Computed values

compound & symmetry & method & total magnetic moment per atom [Bohr magnetons per atom] \\
\hline
orthorhombic EuRbCl$_3$ & No. 62 & r2SCAN+rVV10 & 1.4 \\
orthorhombic PuO$_5$N & No. 44 & r2SCAN+rVV10 & 0.0 \\
cubic TaPuBa$_2$O$_6$ & No. 225 & r²SCAN & 0.5 \\
CsYFe2Cl8 & P-1 & r2SCAN+U+rVV10 & 0.0 \\